First-principles data

crystal; symmetry; case; method; separation between the cobalt atom and each of its 3 nearest oxygen atoms [Å]; Co–O bond-stretching force constant (3 nearest O neighbours) [eV/Å²]; separation between cobalt and its 4th closest neighboring oxygen atom [Å]; Co–O stretching force constant for the 4th nearest O atom [eV/Å²]; separation between cobalt and its 5th closest neighboring oxygen atom [Å]; Co–O stretching force constant for the 5th nearest O atom [eV/Å²]
Ga1 In1 O4 Zn1; No. 160; Co replacing Zn, chemically ordered model, uncharged defect, 3 unpaired e⁻; HSE06; 2.00; 5.5; 2.01; 4.4; 2.41; -1.0